Simulation summary

When O at the coincidence interface of Mo(110) with N-terminated TiN(111) (one solute atom per 0.98 nm², matched at 14:13 surface cells, rotated by 0.8°, TiN strained by 0.2% and -2.7%) is calculated with DFT-PBEsol (remark: the same calculation in r2SCAN missed its lab check; an idealized interface, with no sites tried inside the TiN; the fracture surfaces are metastable), the Rice-Wang change in work of separation per solute atom, solute on the Mo fracture surface (negative if embrittling) is -2.50 eV.
We ran DFT (LDA) on ZrO2 in the polar orthorhombic phase (space group Pca2_1, No. 29) with uncompensated V_O on 3.12% of O sites (Zr32O62 cell, film with (111) orientation at +2% equibiaxial strain) (remark: not checked against measurements) and found that its a-axis lattice constant is 5.254 Å, its unit-cell edge b is 5.057 Å and its c lattice parameter is 5.044 Å.
We ran HSE06 (partly with r2SCAN force constants) + T-matrix and Boltzmann transport on a substitutional Zr impurity at the Al site (ZrAl) in Al1 As1 (defect charge +1, concentration 1e20 cm⁻³, carrier-phonon scattering not included) (remark: the same calculation in r2SCAN missed its lab check on dopants that give free carriers; the defect's scattering is probably a little low) and found that its relative decrease in lattice thermal conductivity κ_L at room temperature is 68 % and its increase in inverse thermal conductivity at room temperature is 21 m K/kW.
We ran transition-state theory on r2SCAN+rVV10 (no better than guessing on published processes) on the initial uptake of (tert-butylimido)tris(dimethylamido)tantalum after the inhibitor aniline (100 Pa; a layer with a one-molecule gap in each cell wherever it stays) on pristine W(110) compared with an amorphous Si3N4 surface carrying 4.3 NH2 and 4.3 NH groups per nm² (precursor partial pressure 10 Pa) (remark: this method missed its lab check on sticking probabilities; first steps on ideal surfaces, not a film's selectivity; one patch of a glass that a learned potential made; the limits are for a further step that takes 1 s or no time; the slab has a lower form; this approach missed its lab check on selectivity; uptake on W(110) may be too high) and found that its lower bound on log10(r_uptake on W(110) / r_uptake on Si3N4) at 350 °C is -0.3 and its maximum log10 ratio of uptake rates, W(110) over Si3N4, at 350 °C (upper bound) is 3.4.